Calculated properties

When In1 Li1 Mg6 O8 [#123] is calculated with DFT (PBE), the m$_e$* is 0.38 m_0. We ran r2SCAN meta-GGA on thallium pyrovanadate (Tl$_4$V$_2$O$_7$) [#164] (remark: doubtful) and found that its m$_e$* is 1.39 m_0. We ran DFT (PBE) on Ge1 O6 Ti1 Zn2 [#146] (in the unit cell of Zn$_2$SnGeO$_6$) (remark: doubtful) and found that its m$_e$* is 0.85 m_0. We ran DFT (PBEsol) on Ga3 O6 Sc1 [#8] ((001) in-plane biaxial strain of +3%) and found that its m$_e$* is 0.28 m_0. When O6 Pb1 Sn1 Ti2 [#99] is calculated with WC (remark: doubtful), the m$_e$* is 0.92 m_0. When S1 Se1 Zn2 [#8] (+1% (100) biaxial strain, out-of-plane dimension fixed) is calculated with r2SCAN meta-GGA, the m$_e$* is 0.16 m_0. When hydrogen (H) [#65] (shear strain of +2.25% between the [010] and [100] directions) is calculated with rev-vdW-DF2, the m$_e$* is 0.84 m_0. When Al1 B2 Ga3 N6 [#38] (at a pressure of 2 GPa) is calculated with rev-vdW-DF2, the m$_e$* is 0.33 m_0. We ran DFT (PBE) on cubic lanthanum aluminate ((111) in-plane biaxial strain of +3%) and found that its m$_e$* is 0.61 m_0. When Sr2HfTiO6 [Amm2] (-0.75% biaxial strain in the (001) plane) is calculated with vdW-DF-cx, the m$_e$* is 1.76 m_0. We ran r2SCAN meta-GGA on alpha-LiH$_2$N ((110) in-plane biaxial strain of -1.5%) and found that its m$_e$* is 0.56 m_0. We ran MS2 on ytterbium titanate (Yb$_2$Ti$_2$O$_7$) [#227] and found that its m$_e$* is 0.99 m_0. We ran DFT-LDA on lanarkite-type dilead molybdate (under uniaxial strain of -1% in the [010] direction) and found that its m$_e$* is 1.04 m_0. When InAlS3 [R3c] is calculated with DFT (PBE), the m$_e$* is 0.13 m_0. We ran DFT-LDA on Mo1 S2 Se2 W1 [#6] (remark: doubtful) and found that its m$_e$* is 0.52 m_0. We ran r²SCAN+rVV10 on paraelectric antimony sulfoiodide and found that its m$_e$* is 0.36 m_0.